DFT results

| Compound | Symmetry | Method | Calculated band gap [eV] |
|---|---|---|---|
| Ca3BN2I3 | R32 | HSE06 | 4.67 |
| Mg2Na3NpSe6 | No. 12 | HSE06 | 1.23 |
| CsMnP2Se7 | C2 | HSE06 | 0.00 |
| CdInSbTe | No. 160 | HSE06 | 0.82 |
| Cr2K3Se6V | No. 12 | HSE06 | 1.45 |
| Rb3Na2IrO6 | C2/m | r2SCAN | 0.00 |
| Br8H2Np | No. 12 | HSE06 | 1.66 |
| CdF8GeLi2 | No. 65 | HSE06 | 6.39 |